Calculated properties

Task: estimate the HSE06@PBE result for orthorhombic HfSnO$_4$ [Cmmm, orthorhombic] (+4.5% [010]/[001] shear strain).
Answer: calculated bandgap energy 4.2 eV

Q: What does DFT-r2SCAN give for tetragonal ordered Cd$_{0.5}$Hg$_{0.5}$Se [P4/mmm, tetragonal] (relaxed from orthorhombic Amm2)?
A: The V/N is 23 Å3/atom.

Q: What does DFT-PBEsol give for cubic ErAl$_2$ [Fd-3m, cubic] (remark: doubtful)?
A: The DOS near E$_F$ (about ±0.2 eV) is 2.134 states/eV per atom and the spin polarisation near the Fermi level is -74.48 %.

Task: estimate the DFT-PBE result for orthorhombic In$_4$P$_2$NSb [Pmm2, orthorhombic].
Answer: ρ$_{calc}$ 5.323 g/cm^3, nearest-neighbor distance averaged over all atoms 2.494 Å, a 4.091 Å, b-axis lattice constant 4.198 Å, lattice constant c 11.93 Å and N-site bond length averaged over the 4 nearest neighbours 2.314 Å

Task: estimate the PET-OMAD-S (machine-learned potential) result for tetragonal Sr$_2$AlNbO$_6$ [P4/mmm, tetragonal] (+1.5% [100] uniaxial strain).
Answer: V/N 12 Å3/atom

Task: estimate the DFT-r2SCAN result for monoclinic ordered Hf$_{0.5}$Ti$_{0.5}$NbO$_4$ [Pm, monoclinic].
Answer: E$_f$ -3.2 eV/atom

Q: What does GLLB-SC give for 8H-SiC [P6$_3$mc, hexagonal] (+1.6% (0001) biaxial strain)?
A: The CBM effective mass is 0.40 mₑ.
Experiment gives unstrained SiC (phase not stated) an electron mass of 0.6 m_e (mean value).

Q: What does DFT-PBE give for cubic BiS [Fm-3m, cubic]?
A: The DOS near E$_F$ (about ±0.2 eV) is 0.751 states/eV per atom and the mean Fermi velocity ⟨v$_F$⟩ is 8.084 10⁵ m/s.